- ordered W0.5Mo0.5Ru [P4/mmm, No. 123]: PET-OMat-S (machine-learned potential) Hill shear modulus 112.4 GPa, aggregate Young's modulus Y (VRH) 296.8 GPa, elastic modulus C11 463.6 GPa, elastic modulus C12 122.5 GPa, elastic modulus C13 230.5 GPa, elastic modulus C33 379.0 GPa
- InGa4P3Sb2 [R3m, No. 160], (0001) plane strained biaxially by +1.5%: r2SCAN+D3(BJ)-ATM V/N 25.0 Å3/atom
- Ag2HgPbS2Te2 [Fmm2, No. 42]: DFT-r2SCAN (remark: without LO-TO splitting) ω_max(Γ) 241 cm-1
- Y3CoNi2 [P4/mmm, No. 123]: MACE-MPA-0 (machine-learned potential) (remark: without LO-TO splitting) ω_max(Γ) 163 cm-1